Calculated properties

HfS3 (hafnium trisulfide) (space group P2_1/m), Zr_Hf, 1 of 12 replaced by optB88-vdW (remark: doubtful: it includes the strain energy of another functional's geometry) => ΔE_sub -0.14 eV
Sc4Si3 (space group I-43d), Ge_Si, 1 of 12 replaced by HSE06 hybrid DFT => ΔE_sub -0.30 eV
Mg3Nb6O11 (space group P-3m1), Li_Mg (4-fold site), 1 of 9 replaced by DFT (PBEsol) => ΔE_sub 0.77 eV
Ge13Si (space group R3), Sn_Ge (site 5 of 5), 1 of 52 replaced by HSE06 hybrid DFT => ΔE_sub 0.30 eV
MoN (molybdenum mononitride) (space group P6_3/mmc), Au_Mo (site 2 of 2), 1 of 16 replaced by r2SCAN meta-GGA => ΔE_sub 5.59 eV
IrNiSi (space group F-43m), Ga_Si, 1 of 8 replaced by r2SCAN meta-GGA => ΔE_sub 1.62 eV
2H-SiC (space group P63mc), Se substituting for C, 1 in 36 by SevenNet-0 (machine-learned potential) => ΔE_sub 2.03 eV
Cu2CoCrO4 (space group C2/m), V substituting for Cr, 1 in 4 by GAM (remark: doubtful: it includes the strain energy of another functional's geometry) => ΔE_sub -0.23 eV
half-Heusler TiNiSb, Pt_Ni, 1 of 8 replaced by DFT (PBEsol) => ΔE_sub -0.21 eV
K2SrSnCl6 (space group R3), Ba_K (site 2 of 2), 1 of 6 replaced by HSE06 hybrid DFT (remark: doubtful: it includes the strain energy of another functional's geometry) => ΔE_sub -0.76 eV
layered hexagonal MgMoN2, Sn_Mo, 1 of 8 replaced by DFT-LDA => ΔE_sub 6.45 eV
In3Se4 (space group R-3m), Sr substituting for In (3-fold site), 1 in 12 by rVV10 (remark: doubtful) => ΔE_sub -2.35 eV
BaCa2Mg2Sn2 (space group R-3m), Pb_Mg, 1 of 8 replaced by DFT (PBEsol) => ΔE_sub 0.25 eV
GaAlSb2 (space group C222), Se_Sb, 1 of 16 replaced by r2SCAN+D3(BJ)-ATM (remark: doubtful: the cells may differ in a second way, such as a distortion that only some of them made, so their differences needn't come from the stated change) => ΔE_sub -0.65 eV
Be2SeTe (space group I-42d), S substituting for Se, 1 in 16 by SevenNet-l3i5 (machine-learned potential) => ΔE_sub -0.27 eV
Fr2Ga3 (space group Fmmm), In_Ga (5-fold site), 1 of 18 replaced by HSE06 hybrid DFT (remark: doubtful: it includes the strain energy of another functional's geometry) => ΔE_sub 0.05 eV
SrCaSn2O6 (space group Pmn2_1), N_O (site 4 of 4), 1 of 24 replaced by HSE06 hybrid DFT (remark: doubtful: it includes the strain energy of another functional's geometry) => ΔE_sub 5.24 eV
h-tungsten(VI) oxide (space group P6/mmm), Mn_W, 1 of 6 replaced by WC (remark: doubtful: it includes the strain energy of another functional's geometry) => ΔE_sub 5.79 eV
NbWV2O8 (space group Cm), F_O (site 4 of 8), 1 of 24 replaced by r2SCAN meta-GGA => ΔE_sub 0.14 eV
PtSi3As2 (space group P1), Au_Pt (site 2 of 2), 1 of 6 replaced by optB88-vdW (remark: doubtful: it includes the strain energy of another functional's geometry) => ΔE_sub 1.96 eV
C15 NbCo2 (space group Fd-3m), Bi substituting for Co, 1 in 16 by r2SCAN meta-GGA => ΔE_sub 1.81 eV
In5Ga3Se8 (space group P3m1), Al_In (site 5 of 5), 1 of 15 replaced by r2SCAN+D4 (remark: doubtful: it includes the strain energy of another functional's geometry) => ΔE_sub -0.46 eV
CaPd4Ga6 (space group P-6m2), Ni substituting for Pd (9-fold site), 1 in 12 by r2SCAN+rVV10 => ΔE_sub 0.33 eV
Zr3Ti3Sn2Si (space group P-62m), Hf_Zr, 1 of 9 replaced by GAM (remark: doubtful: it includes the strain energy of another functional's geometry) => ΔE_sub 0.21 eV